Computed values

formula	space group	case	theory	result
RuNiCo4	C2/m	on the lattice of RuIrCo4	BEEF-vdW	D(E) averaged from about 0.2 eV below to about 0.2 eV above EF 1.422 states/eV per atom; spin polarisation near the Fermi level -59.86 %; highest spin magnetic moment among all atomic sites 1.934 μ_B
RhPdNi2Ge2	P4mm	+0.75% uniaxial strain along [100]	LDA	D(E) averaged from about 0.2 eV below to about 0.2 eV above EF 0.401 states/eV per atom
tetragonal Nb2CoCu	I4/mmm	ε_[110] = +1.5%, uniaxial	r²SCAN+rVV10	D(E) averaged from about 0.2 eV below to about 0.2 eV above EF 0.875 states/eV per atom; energy difference ΔE with respect to the unstrained lattice 2.488 meV/atom; uniaxial stress (+ tensile, − compressive) 3.648 GPa
NaAuTe2	C2/m	-	LDA	D(E) averaged from about 0.2 eV below to about 0.2 eV above EF 0.176 states/eV per atom; average Fermi velocity 8.807 10⁵ m/s
Sc2Ni2Zn	Immm	at 4 GPa	PBEsol	D(E) averaged from about 0.2 eV below to about 0.2 eV above EF 0.618 states/eV per atom
rhombohedral Mo5Al2C2N	R-3m	at a pressure of 10 GPa	LDA	D(E) averaged from about 0.2 eV below to about 0.2 eV above EF 0.896 states/eV per atom
IrAuCu4	Pmmm	-	r2SCAN	D(E) averaged from about 0.2 eV below to about 0.2 eV above EF 0.685 states/eV per atom
trigonal Cu2AuTe6	P-31m	-	HSE06	D(E) averaged from about 0.2 eV below to about 0.2 eV above EF 0.422 states/eV per atom
monoclinic Ti3SSe5	Cm	-	r²SCAN+D3(BJ)	D(E) averaged from about 0.2 eV below to about 0.2 eV above EF 0.200 states/eV per atom
tetragonal TaAg	P4/nmm	in the unit cell of TaPd	HSEsol	D(E) averaged from about 0.2 eV below to about 0.2 eV above EF 0.689 states/eV per atom; average Fermi velocity 4.817 10⁵ m/s
hexagonal BaGe2	P6/mmm	-	PBEsol+SOC	D(E) averaged from about 0.2 eV below to about 0.2 eV above EF 0.474 states/eV per atom; average Fermi velocity 5.340 10⁵ m/s; relative energy E_rel (reference: I41/amd structure) 35.39 meV/atom
tetragonal Pt5Cu	P4/mmm	-	PBEsol	D(E) averaged from about 0.2 eV below to about 0.2 eV above EF 1.537 states/eV per atom